Simulation summary

A (100) slab of tetragonal AgIn2PSe2 (I-4m2, tetragonal) (4.2 Å thick layer) was studied in GW (G₀W₀@r2SCAN), where its theoretical smallest valence-to-conduction band gap at the same k-point equals 2.015 eV.
YSeS (P1) was studied in DFT-HSE06, where its compression modulus equals 68 GPa.
A two-dimensional structure of monoclinic AsClSe (C2/m, monoclinic) (2-layer stack) was studied in EV93, where its electron affinity χ equals 4.27 eV.
A neutral lanthanum-on-scandium antisite (site 2 of 2) in trigonal LaLuSc2Se6 (P3m1, trigonal) (30-atom host supercell, chemical potentials taken from the elemental phases) was studied in DFT-PBEsol, where its E_f equals -1.08 eV.
Within optB88-vdW, an arsenic atom occupying a silicon lattice site (site 2 of 4) in monoclinic Si2Sn (P2/m, monoclinic) (1 out of 16) (remark: doubtful) is found to have a net spin magnetization integrated over the cell of 0.217 μB and a max. atomic spin moment ms of 0.023 μB.
Within DFT-r2SCAN, a (11-20) slab of hexagonal AgAs2AuCa2 (P-6m2, hexagonal) (8.8 Å thick layer) is found to have an electron affinity χ of 3.44 eV.
A (001) slab of orthorhombic Al5NbRu6 (Immm, orthorhombic) (12.7 Å thick layer) was studied in SG4 (remark: doubtful: it includes the strain energy of another functional's geometry), where its surface energy per unit area equals 2.62 J m⁻².
A (0001) slab of rhombohedral Co2Cu3Ni2 (R-3m, rhombohedral) (14.3 Å thick layer) was studied in DFT-PBEsol, where its surface energy per unit area equals 2.23 J m⁻².